Formula, Symmetry, Case, Theory, Remark, Result
CsMg3ZnPAs2, Pmm2, -, DFT (PBEsol), doubtful, mean electronic relative permittivity 8.414; long-wavelength refractive index (mean over directions) 2.901
monoclinic Sc6PSb5, "C2/m, No. 12", -, vdW-DF-C09, doubtful: it includes the strain energy of another functional's geometry, energy of formation -1.08 eV/atom
Cu6GaSb, Pmm2, at 15 GPa, DFT (PBEsol), -, density of states within about 0.2 eV of the Fermi level 0.250 states/eV per atom
Mg3Pd4Ga2, P-3m1, +2.4% biaxial strain in the (0001) plane, SOGGA, -, volume 15.6 Å³/atom